Simulation summary

[DFT-r2SCAN] Co2Pt9Zn (P4/mmm) (remark: metallic, and in good metals electrons carry most of the heat): K/G = 2.70, longitudinal sound velocity = 4.42 km/s, sound velocity vT (shear mode) = 2.20 km/s, Debye sound velocity vD = 2.47 km/s, Debye temperature (ΘD) = 301 K, minimum lattice contribution to the thermal conductivity = 0.82 W/(m K)
[DFT-r2SCAN] FeNi4Pd (C2/m, No. 12) (remark: metallic, and in good metals electrons carry most of the heat): K/G = 2.25, longitudinal sound velocity = 5.85 km/s, sound velocity vT (shear mode) = 3.09 km/s, Debye sound velocity vD = 3.45 km/s, Debye temperature (ΘD) = 455 K, minimum lattice contribution to the thermal conductivity = 1.3 W/(m K)
[DFT-r2SCAN] Mg2GaO2(BO3) (Pbam, No. 55): K/G = 1.92, longitudinal sound velocity = 8.43 km/s, sound velocity vT (shear mode) = 4.67 km/s, Debye sound velocity vD = 5.20 km/s, Debye temperature (ΘD) = 736 K, minimum lattice contribution to the thermal conductivity = 2.2 W/(m K)
[DFT-r2SCAN] Nb4WGe3 (I4/mcm) (remark: metallic, and in good metals electrons carry most of the heat): K/G = 1.87, longitudinal sound velocity = 5.98 km/s, sound velocity vT (shear mode) = 3.34 km/s, Debye sound velocity vD = 3.72 km/s, Debye temperature (ΘD) = 436 K, minimum lattice contribution to the thermal conductivity = 1.1 W/(m K)
[DFT-r2SCAN] Sc2Hf3Zr2 (C2/m) (remark: metallic, and in good metals electrons carry most of the heat): K/G = 1.69, longitudinal sound velocity = 4.34 km/s, sound velocity vT (shear mode) = 2.49 km/s, Debye sound velocity vD = 2.77 km/s, Debye temperature (ΘD) = 290 K, minimum lattice contribution to the thermal conductivity = 0.64 W/(m K)
[DFT-r2SCAN] ScMoCr4 (F-43m, No. 216) (remark: metallic, and in good metals electrons carry most of the heat): K/G = 2.80, longitudinal sound velocity = 6.71 km/s, sound velocity vT (shear mode) = 3.30 km/s, Debye sound velocity vD = 3.71 km/s, Debye temperature (ΘD) = 462 K, minimum lattice contribution to the thermal conductivity = 1.3 W/(m K)
[DFT-r2SCAN] KNaMg2Si4O10F2 (C2/m, No. 12): K/G = 2.60, longitudinal sound velocity = 6.23 km/s, sound velocity vT (shear mode) = 3.14 km/s, Debye sound velocity vD = 3.52 km/s, Debye temperature (ΘD) = 457 K, minimum lattice contribution to the thermal conductivity = 1.3 W/(m K)
[DFT-r2SCAN] BaZnGe (P6_3/mmc, No. 194) (remark: metallic, and in good metals electrons carry most of the heat): K/G = 1.40, longitudinal sound velocity = 4.00 km/s, sound velocity vT (shear mode) = 2.42 km/s, Debye sound velocity vD = 2.68 km/s, Debye temperature (ΘD) = 264 K, minimum lattice contribution to the thermal conductivity = 0.54 W/(m K)